First-principles data

Within r²SCAN, GaN: GaN with 1 C, 1 Ga and 1 O added, and 2 N removed, in charge state +1, structure 695c31 is found to have an energy relative to the starting structure of -0.52 eV.